{"compound": "Fe2P2O7", "space_group": "No. 12", "system": "Si atom occupying a P lattice site, substituted fraction x = 1/6", "method": "PBEsol", "remark": "doubtful: the cells may differ in a second way, such as a distortion that only some of them made, so their differences needn't come from the stated change", "substitutional energy [eV]": -1.76}
{"compound": "Mg3HfTi2N6", "space_group": "No. 12", "system": "S atom occupying a N lattice site (site 2 of 2), substituted fraction x = 1/18", "method": "r2SCAN", "remark": "doubtful", "substitutional energy [eV]": 1.42}
{"compound": "Cu7Al6", "space_group": "No. 166", "system": "Ag atom occupying a Cu lattice site (12-fold site), substituted fraction x = 1/28", "method": "HSE06", "remark": "doubtful: it includes the strain energy of another functional's geometry", "substitutional energy [eV]": 0.57}
{"compound": "PdNi2Sn", "space_group": "No. 123", "system": "Zn atom occupying a Pd lattice site, substituted fraction x = 1/8", "method": "r2SCAN", "substitutional energy [eV]": 0.23}
{"compound": "MgAu5Al", "space_group": "No. 123", "system": "In atom occupying an Au lattice site (12-fold site), substituted fraction x = 1/20", "method": "mBEEF", "remark": "doubtful: it includes the strain energy of another functional's geometry", "substitutional energy [eV]": 0.23}
{"compound": "TiZn2 Laves phase", "system": "Ga atom occupying a Zn lattice site (12-fold site), substituted fraction x = 1/24", "method": "HSE06", "substitutional energy [eV]": -0.39}
{"compound": "MnFe2Al", "space_group": "I4/mmm", "system": "Sn substituting for Mn, 1 in 8", "method": "BEEF-vdW", "remark": "doubtful: it includes the strain energy of another functional's geometry", "substitutional energy [eV]": 1.16}
{"compound": "TiCo2Al2", "space_group": "No. 139", "system": "Sn atom occupying an Al lattice site, substituted fraction x = 1/10", "method": "PBEsol", "substitutional energy [eV]": 0.78}
{"compound": "Hf3Zn3N", "space_group": "No. 227", "system": "Sb atom occupying a Hf lattice site, substituted fraction x = 1/12", "method": "r2SCAN", "substitutional energy [eV]": 2.88}
{"compound": "Mg3Cd4S6Se", "space_group": "No. 8", "system": "Ga atom occupying a Cd lattice site (site 1 of 4), substituted fraction x = 1/8", "method": "HSE06", "substitutional energy [eV]": 1.32}
{"compound": "Mo2Ga2C", "space_group": "No. 194", "system": "Si atom occupying a Ga lattice site, substituted fraction x = 1/16", "method": "HSE06", "remark": "doubtful", "substitutional energy [eV]": 0.01}
{"compound": "AuAgF6", "space_group": "No. 149", "system": "Cu atom occupying an Ag lattice site, substituted fraction x = 1/6", "method": "r2SCAN+D3(BJ)-ATM", "substitutional energy [eV]": -0.79}
{"compound": "Ni3Sn", "space_group": "I4/mmm", "system": "Bi substituting for Sn, 1 in 8", "method": "PET-OMat-S (machine-learned potential)", "substitutional energy [eV]": 1.40}
{"compound": "Hf2Nb2VC5", "space_group": "No. 160", "system": "Ti atom occupying a vanadium lattice site, substituted fraction x = 1/4", "method": "HSE06", "substitutional energy [eV]": -1.22}
{"compound": "rhombohedral Ni3C", "system": "Zn atom occupying a Ni lattice site, substituted fraction x = 1/24", "method": "PBEsol", "substitutional energy [eV]": 0.60}
{"compound": "Ta15Nb", "space_group": "No. 65", "system": "Mo atom occupying a Ta lattice site (site 2 of 7), substituted fraction x = 1/45", "method": "optB88-vdW", "remark": "doubtful: it includes the strain energy of another functional's geometry", "substitutional energy [eV]": -0.38}
{"compound": "BeAg2GeSe4", "space_group": "I-4", "system": "S substituting for Se, 1 in 16", "method": "PET-OMat-S (machine-learned potential)", "substitutional energy [eV]": -0.15}
{"compound": "ZrTa3C4", "space_group": "Pmmm", "system": "Ti substituting for Zr, 1 in 4", "method": "PET-MAD-S 1.6 (machine-learned potential)", "substitutional energy [eV]": -0.21}
{"compound": "La2InSi2", "space_group": "No. 127", "system": "Ga atom occupying a Si lattice site, substituted fraction x = 1/12", "method": "N12", "remark": "doubtful: it includes the strain energy of another functional's geometry", "substitutional energy [eV]": 0.16}
{"compound": "MgCd3Te4", "space_group": "No. 38", "system": "Cu atom occupying a Cd lattice site (site 1 of 2), substituted fraction x = 1/12", "method": "r2SCAN", "substitutional energy [eV]": 1.61}
{"compound": "La5Cu2Bi", "space_group": "No. 140", "system": "Ba atom occupying a La lattice site (12-fold site), substituted fraction x = 1/20", "method": "PET-OMAD-S (machine-learned potential)", "substitutional energy [eV]": 0.39}
{"compound": "MgC2", "space_group": "No. 136", "system": "Te atom occupying a Mg lattice site, substituted fraction x = 1/8", "method": "LDA", "remark": "doubtful: it includes the strain energy of another functional's geometry", "substitutional energy [eV]": 4.88}
{"compound": "In2Ga5Sb7", "space_group": "No. 8", "system": "As atom occupying a Sb lattice site (site 3 of 7), substituted fraction x = 1/21", "method": "MACE-MPA-0 (machine-learned potential)", "substitutional energy [eV]": -0.36}
{"compound": "rutile-type SiO2", "system": "Se atom occupying a Si lattice site, substituted fraction x = 1/8", "method": "MS-PBEl", "remark": "doubtful: it includes the strain energy of another functional's geometry", "substitutional energy [eV]": 8.73}
{"compound": "Zn4SSeTe2", "space_group": "No. 160", "system": "Al atom occupying a Zn lattice site (next to 3 S and 1 Te), substituted fraction x = 1/16", "method": "LDA", "remark": "doubtful: it includes the strain energy of another functional's geometry", "substitutional energy [eV]": 0.68}
{"compound": "2H-WSe2", "system": "Li atom occupying a W lattice site, substituted fraction x = 1/18", "method": "r2SCAN+rVV10", "remark": "doubtful: it includes the strain energy of another functional's geometry", "substitutional energy [eV]": 3.02}
{"compound": "Ruddlesden-Popper Ba2SnO4", "system": "Au atom occupying a Sn lattice site, substituted fraction x = 1/5", "method": "r2SCAN", "substitutional energy [eV]": 6.23}
{"compound": "Mo2GaC MAX phase", "space_group": "P63/mmc", "system": "Se substituting for C, 1 in 8", "method": "HSE06", "substitutional energy [eV]": 2.60}
{"compound": "Sc4BiAs2", "space_group": "No. 11", "system": "Sb atom occupying a Bi lattice site, substituted fraction x = 1/4", "method": "vdW-DF2", "remark": "doubtful: it includes the strain energy of another functional's geometry", "substitutional energy [eV]": -0.47}
{"compound": "Sc5Si6", "space_group": "P2/m", "system": "Ti substituting for Sc (site 2 of 3), 1 in 20", "method": "PBEsol", "substitutional energy [eV]": 0.34}
{"compound": "In2Ga2SeTe3", "space_group": "No. 156", "system": "Pb atom occupying an In lattice site (site 1 of 2), substituted fraction x = 1/8", "method": "rev-vdW-DF2", "substitutional energy [eV]": 0.81}
{"compound": "Y2CrMoCSi2", "space_group": "Cm", "system": "W substituting for Cr, 1 in 4", "method": "BEEF-vdW", "remark": "doubtful: it includes the strain energy of another functional's geometry", "substitutional energy [eV]": 0.11}